Simulation summary

rev-vdW-DF2 run on C₂H₂/δ-Ni₂Si(100) (Ni-terminated, axes b < a < c) (remark: this method missed its lab check on binding energies) finished: harmonic free energy of adsorption at 10 Pa (200 °C) = -0.81 eV, harmonic free energy of adsorption at 10 Pa (300 °C) = -0.55 eV, harmonic free energy of adsorption at 10 Pa (400 °C) = -0.29 eV
RPBE//rev-vdW-DF2 run on I(ads) on Ru(0001) (remark: the same calculation in rev-vdW-DF2 missed its lab check on binding energies) finished: harmonic free energy of adsorption at 10 Pa (200 °C) = -1.96 eV, harmonic free energy of adsorption at 10 Pa (300 °C) = -1.75 eV, harmonic free energy of adsorption at 10 Pa (400 °C) = -1.54 eV
optB88-vdW//rev-vdW-DF2 run on WF6 adsorbed on Si-terminated tetragonal WSi2(112) (remark: the same calculation in rev-vdW-DF2 missed its lab check on binding energies) finished: harmonic free energy of adsorption at 10 Pa (200 °C) = 0.01 eV, harmonic free energy of adsorption at 10 Pa (300 °C) = 0.23 eV, harmonic free energy of adsorption at 10 Pa (400 °C) = 0.45 eV
RPBE//rev-vdW-DF2 run on SiBr2 adsorbed on Si-terminated TiSi(210) (axes b < c < a) (remark: the same calculation in rev-vdW-DF2 missed its lab check on binding energies) finished: harmonic free energy of adsorption at 10 Pa (200 °C) = -0.31 eV, harmonic free energy of adsorption at 10 Pa (300 °C) = -0.05 eV, harmonic free energy of adsorption at 10 Pa (400 °C) = 0.21 eV
RPBE//rev-vdW-DF2 run on SiH₃I adsorbed on the Si-terminated HfSi(210) surface (b < c < a) (remark: the same calculation in rev-vdW-DF2 missed its lab check on binding energies; some starts fell apart, so it may be short-lived) finished: harmonic free energy of adsorption at 10 Pa (200 °C) = 0.28 eV, harmonic free energy of adsorption at 10 Pa (300 °C) = 0.53 eV, harmonic free energy of adsorption at 10 Pa (400 °C) = 0.79 eV
rev-vdW-DF2 run on MoOCl2 adsorbed on Si-terminated hexagonal MoSi2(10-11) (remark: this method missed its lab check on binding energies) finished: harmonic free energy of adsorption at 10 Pa (200 °C) = -2.82 eV, harmonic free energy of adsorption at 10 Pa (300 °C) = -2.51 eV, harmonic free energy of adsorption at 10 Pa (400 °C) = -2.21 eV
r2SCAN+rVV10//rev-vdW-DF2 run on MoI₃_ads on molybdenum (111) (remark: the same calculation in rev-vdW-DF2 missed its lab check on binding energies) finished: harmonic free energy of adsorption at 10 Pa (200 °C) = -7.33 eV, harmonic free energy of adsorption at 10 Pa (300 °C) = -7.03 eV, harmonic free energy of adsorption at 10 Pa (400 °C) = -6.74 eV
rev-vdW-DF2 run on SiBr2Cl2 adsorbed on Si-terminated NbSi2(10-12) (remark: this method missed its lab check on binding energies) finished: harmonic free energy of adsorption at 10 Pa (200 °C) = 0.84 eV, harmonic free energy of adsorption at 10 Pa (300 °C) = 1.09 eV, harmonic free energy of adsorption at 10 Pa (400 °C) = 1.35 eV
rev-vdW-DF2 run on Ir(CH₂CHCH₂)₃_ads on iridium (211) (remark: this method missed its lab check on binding energies) finished: harmonic free energy of adsorption at 10 Pa (200 °C) = -4.09 eV, harmonic free energy of adsorption at 10 Pa (300 °C) = -3.78 eV, harmonic free energy of adsorption at 10 Pa (400 °C) = -3.47 eV
r2SCAN+rVV10//rev-vdW-DF2 run on Cl(ads) on Ni(111) (remark: the same calculation in rev-vdW-DF2 missed its lab check on binding energies) finished: harmonic free energy of adsorption at 10 Pa (200 °C) = -2.94 eV, harmonic free energy of adsorption at 10 Pa (300 °C) = -2.73 eV, harmonic free energy of adsorption at 10 Pa (400 °C) = -2.52 eV
rev-vdW-DF2 run on N(CH₃)₃(ads) on CoAl(110) with Al/Co termination (remark: this method missed its lab check on binding energies) finished: harmonic free energy of adsorption at 10 Pa (200 °C) = 0.34 eV, harmonic free energy of adsorption at 10 Pa (300 °C) = 0.59 eV, harmonic free energy of adsorption at 10 Pa (400 °C) = 0.83 eV
r2SCAN+rVV10//rev-vdW-DF2 run on Al(N(CH₃)₂)3/IrAl(110) (Al/Ir-terminated) (remark: the same calculation in rev-vdW-DF2 missed its lab check on binding energies) finished: harmonic free energy of adsorption at 10 Pa (200 °C) = -1.66 eV, harmonic free energy of adsorption at 10 Pa (300 °C) = -1.35 eV, harmonic free energy of adsorption at 10 Pa (400 °C) = -1.05 eV
r2SCAN+rVV10//rev-vdW-DF2 run on AlCpCl2 adsorbed on Al-terminated θ-CuAl2(001) (remark: the same calculation in rev-vdW-DF2 missed its lab check on binding energies) finished: harmonic free energy of adsorption at 10 Pa (200 °C) = -0.33 eV, harmonic free energy of adsorption at 10 Pa (300 °C) = -0.08 eV, harmonic free energy of adsorption at 10 Pa (400 °C) = 0.17 eV
optB88-vdW//rev-vdW-DF2 run on Al(C₂H₅)₃(ads) on Al₃Sc(111) with Al/Sc termination (remark: the same calculation in rev-vdW-DF2 missed its lab check on binding energies) finished: harmonic free energy of adsorption at 10 Pa (200 °C) = -0.10 eV, harmonic free energy of adsorption at 10 Pa (300 °C) = 0.19 eV, harmonic free energy of adsorption at 10 Pa (400 °C) = 0.47 eV
r2SCAN+rVV10//rev-vdW-DF2 run on Cl(ads) on W(110) (remark: the same calculation in rev-vdW-DF2 missed its lab check on binding energies) finished: harmonic free energy of adsorption at 10 Pa (200 °C) = -3.42 eV, harmonic free energy of adsorption at 10 Pa (300 °C) = -3.21 eV, harmonic free energy of adsorption at 10 Pa (400 °C) = -3.00 eV
optB88-vdW//rev-vdW-DF2 run on TiCpCl3 adsorbed on Si-terminated C54-TiSi2(111) (remark: the same calculation in rev-vdW-DF2 missed its lab check on binding energies) finished: harmonic free energy of adsorption at 10 Pa (200 °C) = 0.59 eV, harmonic free energy of adsorption at 10 Pa (300 °C) = 0.85 eV, harmonic free energy of adsorption at 10 Pa (400 °C) = 1.11 eV
optB88-vdW//rev-vdW-DF2 run on CH₃N(CH₃)CHCH₂(ads) on NiAl(110) with Al/Ni termination (remark: the same calculation in rev-vdW-DF2 missed its lab check on binding energies) finished: harmonic free energy of adsorption at 10 Pa (200 °C) = 0.52 eV, harmonic free energy of adsorption at 10 Pa (300 °C) = 0.82 eV, harmonic free energy of adsorption at 10 Pa (400 °C) = 1.10 eV
RPBE//rev-vdW-DF2 run on MoCl3 adsorbed on Si-terminated Mo5Si3(110) (remark: the same calculation in rev-vdW-DF2 missed its lab check on binding energies) finished: harmonic free energy of adsorption at 10 Pa (200 °C) = -1.74 eV, harmonic free energy of adsorption at 10 Pa (300 °C) = -1.44 eV, harmonic free energy of adsorption at 10 Pa (400 °C) = -1.15 eV
rev-vdW-DF2 run on CH2NH adsorbed on Rh(111) (remark: this method missed its lab check on binding energies) finished: harmonic free energy of adsorption at 10 Pa (200 °C) = -0.38 eV, harmonic free energy of adsorption at 10 Pa (300 °C) = -0.11 eV, harmonic free energy of adsorption at 10 Pa (400 °C) = 0.16 eV
r2SCAN+rVV10//rev-vdW-DF2 run on cyclo-CH(SiCl₃)CHCHCHCH adsorbed on the Co/Si-terminated CoSi(100) surface (remark: the same calculation in rev-vdW-DF2 missed its lab check on binding energies; the slab's lower magnetic state isn't used) finished: harmonic free energy of adsorption at 10 Pa (200 °C) = -0.32 eV, harmonic free energy of adsorption at 10 Pa (300 °C) = -0.02 eV, harmonic free energy of adsorption at 10 Pa (400 °C) = 0.27 eV
r2SCAN+rVV10//rev-vdW-DF2 run on HCHO_ads on copper (111) (remark: the same calculation in rev-vdW-DF2 missed its lab check on binding energies) finished: harmonic free energy of adsorption at 10 Pa (200 °C) = 0.62 eV, harmonic free energy of adsorption at 10 Pa (300 °C) = 0.86 eV, harmonic free energy of adsorption at 10 Pa (400 °C) = 1.10 eV
r2SCAN+rVV10//rev-vdW-DF2 run on SiH₂I₂ adsorbate on PtSi(011) with Si termination, indexed with axes b < a < c (remark: the same calculation in rev-vdW-DF2 missed its lab check on binding energies) finished: harmonic free energy of adsorption at 10 Pa (200 °C) = 0.64 eV, harmonic free energy of adsorption at 10 Pa (300 °C) = 0.89 eV, harmonic free energy of adsorption at 10 Pa (400 °C) = 1.15 eV
r2SCAN+rVV10//rev-vdW-DF2 run on CH3 adsorbed on Pt(111) (remark: the same calculation in rev-vdW-DF2 missed its lab check on binding energies) finished: harmonic free energy of adsorption at 10 Pa (200 °C) = -1.05 eV, harmonic free energy of adsorption at 10 Pa (300 °C) = -0.82 eV, harmonic free energy of adsorption at 10 Pa (400 °C) = -0.60 eV
r2SCAN+rVV10//rev-vdW-DF2 run on CH3NH2 adsorbed on Ru/Si-terminated CsCl-type RuSi(110) (remark: the same calculation in rev-vdW-DF2 missed its lab check on binding energies) finished: harmonic free energy of adsorption at 10 Pa (200 °C) = -0.01 eV, harmonic free energy of adsorption at 10 Pa (300 °C) = 0.24 eV, harmonic free energy of adsorption at 10 Pa (400 °C) = 0.48 eV